DFT results

According to DFT (PBEsol), phosphorus at the selenium position in Cd4 S1 Se2 Te1 [Pmm2] (12.5% P doping) has a theoretical maximum gap around the Fermi energy of 0.311 eV and a theoretical E$_{gap}$ (HOMO-LUMO) of 0.000 eV. According to HSEsol, Ge5 N8 Si1 [Pm] has a theoretical maximum gap around the Fermi energy of 3.881 eV and a theoretical E$_{gap}$ (HOMO-LUMO) of 3.881 eV. According to HSE06@PBE, rhombohedral GaF$_3$ has a theoretical maximum gap around the Fermi energy of 6.670 eV and a theoretical E$_{gap}$ (HOMO-LUMO) of 6.670 eV. Experiment gives GaF3 (R-3c) a band gap of 9.8 eV. At the PBE+D3(BJ) level, α-cristobalite-like CO$_2$ shows a theoretical maximum gap around the Fermi energy of 6.660 eV and a theoretical E$_{gap}$ (HOMO-LUMO) of 6.660 eV.